Calculations on the Ba-Al-Sn compound Ba2AlSn3 in Cm, no. 8 with DFT (r2SCAN) yield an elastic tensor component C11 of 75.6 GPa, an elastic tensor component C12 of 9.2 GPa, an elastic tensor component C13 of 19.9 GPa, an elastic tensor component C22 of 85.2 GPa, an elastic tensor component C23 of 33.7 GPa and an elastic tensor component C33 of 61.3 GPa.
With r2SCAN+rVV10, we obtain for LaS (lanthanum monosulfide) in P63/mmc, no. 194 a 5d-projected electron count per La site in the occupied bands of 2.1, a 4f-projected electron count per La site in the occupied bands of 0.2, an occupied La 4f band centre relative to E_F of -2.83 eV, a 3p-projected electron count per S site in the occupied bands of 4.5 and an occupied S 3p band centre relative to E_F of -4.59 eV.
Calculations on SrLaPt2As2 in P-3m1 with DFT (r2SCAN) yield a 4s-projected electron count per As site in the occupied bands of 1.6, an occupied As 4s band centre relative to E_F of -11.26 eV, a 4p-projected electron count per As site in the occupied bands of 3.9 and an occupied As 4p band centre relative to E_F of -3.17 eV.
Calculations on the Ca-Co-Sn compound Ca3Co4Sn4 in I-43m, no. 217 with DFT (r2SCAN) yield a cell volume per atom of 20.9 Å³ per atom.